When an In atom (bonded to 5 O at 2.07 to 2.23 Å) in amorphous InGaZnO4 cooled from the melt at 270 K/ps (quenched, defect-free, sample ID 4) is calculated with r²SCAN with semicore states (remark: such values missed their lab check, which had only other elements; a learned potential made the glass; the sign means little, as η is near 1), the ¹¹⁵In NQCC (C_Q) is -133 MHz.
We ran PBEsol + Boltzmann transport with a constant relaxation time on the Li-Au-Tl compound Li2AuTl (F-43m) (r2SCAN-relaxed structure) (remark: the same calculation in r2SCAN missed its lab check on Hall coefficients for a constant mean free path; the lattice has imaginary phonons at 295 K in one or more functionals) and found that its 295 K ordinary Hall coeff. (low field, − for electrons, + for holes) is 1.24 ×10⁻¹⁰ m³/C.
When anatase-phase TiO2(101) slab, bare at the start, after O → 2 Br replacement at 2.6 O sites per nm² (in-plane supercell area: 1.16 nm2) is calculated with HSE06//r²SCAN+rVV10, the vacuum-level shift ΔE_vac from the unmodified surface, with the slab-interior potential as reference is 0.97 eV.
When H_i in a-In-Ga-Zn-O (In:Ga:Zn = 3:2:1) (total charge -1, r(H–In)₁ = 1.79 Å, r(H–In)₂ = 1.88 Å, r(H···O) = 2.60 Å to the nearest O) is calculated with DFT (r2SCAN) (remark: a learned potential made the glass; this method's wavenumbers just missed their lab check), the frequency of the highest harmonic H mode is 1825 cm-1 and the Bader charge on H is -0.42 e.
We ran scalar-relativistic MP2 on an isolated pair of neutral Cr and As atoms (lowest electronic state found, relative to the separate atoms) (remark: not checked against measurements) and found that its interaction energy at a separation of 1.6 Å is 6.356 eV, its interaction energy at a separation of 1.8 Å is 1.404 eV, its interaction energy at a separation of 2 Å is -0.588 eV and its interaction energy at a separation of 2.2 Å is -1.286 eV.
When the reaction Ir(C2H4)2(acac)(g) + 47/2 H2O2(g) → Ir(s) + 9 CO2(g) + 31 H2O(g) (acac: acetylacetonate) is calculated with rev-vdW-DF2 (remark: this method missed its lab check, putting depositions too far uphill), the electronic energy change of the reaction, ΔE is -73.52 eV, the reaction free energy at 200 °C with each gas at 1 bar is -84.04 eV, the reaction free energy at 300 °C with each gas at 1 bar is -86.11 eV and the reaction free energy at 400 °C with each gas at 1 bar is -88.13 eV.
We ran r²SCAN+rVV10 on the etch step (*Si)(*SiH)2SiH + H2(g) → (*SiH)2SiH2 + *SiH (H2 breaking the Si-Si back bond) on H-terminated Si(110) (one H per surface Si atom) (lateral cell size: 1.25 nm²) (remark: this method missed its lab check on barriers) and found that its E_act (adsorbed reactants → TS) is 2.74 eV, its TS energy relative to isolated reactants is 2.72 eV and its reverse barrier height is 2.30 eV.
We ran LAK + Boltzmann transport with a constant mean free path on Al2C3Ti5 MAX phase (r2SCAN-relaxed structure) (remark: not checked against measurements) and found that its relative resistivity change in a transverse magnetic field (orbital effect, averaged over three axes, B times mean free path of 100 T nm) is 3.0 %, its relative resistivity change in a transverse magnetic field (orbital effect, averaged over three axes, B times mean free path of 1000 T nm) is 93 %, its three-axis-averaged longitudinal orbital magnetoresistance at Bλ = 100 T·nm is 1.5 % and its three-axis-averaged longitudinal orbital magnetoresistance at Bλ = 1000 T·nm is 19 %.
When t-phase Hf0.5Zr0.5O2 (P42/nmc) with 6.25% Gd (cation-site basis) and 1.56% compensating O vacancies (O-site basis) (epitaxially strained to the (111) plane of the polar phase at +1% biaxial strain, in its own lowest-energy orientation, single Hf15Zr15Gd2O63 SQS) is calculated with r²SCAN+rVV10 (remark: the tetragonal cell is distorted, and is tetragonal only on average), the mean net Bader charge of Gd is 2.22 e, the mean net Bader charge of Hf is 2.72 e, the mean net Bader charge of Zr is 2.70 e and the mean net Bader charge of O is -1.36 e.
When Li adatom on a free-standing 1H-NbS2 monolayer with a V_S2 column vacancy (top and bottom S of the same column missing) is calculated with r²SCAN+rVV10 on rev-vdW-DF2 geometries (remark: not checked against measurements; noisy, as this method makes the sheet falsely magnetic), the out-of-plane migration barrier through the layer from the landing site is 2.95 eV.
We ran hybrid DFT (HSE06) on Al_C-H_i in diamond (C) (ground-state configuration in each charge state) (remark: the pair may not be bound) and found that its defect level E(0/-1) − E_v, hydrostatic strain with ΔV/V₀ = -1.5% is 4.651 eV, its defect level E(0/-1) − E_v, hydrostatic strain with ΔV/V₀ = +1.5% is 4.400 eV, its defect level (0/-1) above E_v with -2% biaxial strain in the (001) plane, in the energetically preferred orientation is 4.586 eV, its defect level (0/-1) above E_v with +2% biaxial strain in the (001) plane, in the energetically preferred orientation is 3.935 eV, its CTL (0/-1) from the valence band edge at -1% strain, [110] uniaxial loading, most favourable orientation is 4.561 eV and its CTL (0/-1) from the valence band edge at +1% strain, [110] uniaxial loading, most favourable orientation is 4.305 eV.
We ran ωB97M-V//r²SCAN+rVV10 on the reaction O-H* + Ru(tmm)(CO)3 → O-Ru(CO)3(tmm·H)* (Ru(tmm)(CO)3 = tricarbonyl(trimethylenemethane)ruthenium) at a full inhibitor layer of bis(dimethylamino)dimethylsilane (bound by SiMe2(NMe2)2 + H* → SiC4H12N* + C2H7N; 1.8 per nm²) on amorphous Al2O3 with 7.2 OH per 100 Å² of surface (1.11 nm² periodic slab model) (remark: not checked against measurements; an unconfirmed saddle; one patch of a glass that a learned potential made; the slab has a lower form) and found that its E_TS relative to the separated reactants is 1.09 eV, its surface reaction barrier starting from the adsorbed state is 1.69 eV and its shift of the transition-state energy by the inhibitor, inhibited less uninhibited surface, each at its best site is 0.44 eV.